Calculated properties

- Li2PbSe3 (Imm2, #44): LAK (remark: doubtful) harmonic average of the effective mass of holes over crystal directions 0.775 mₑ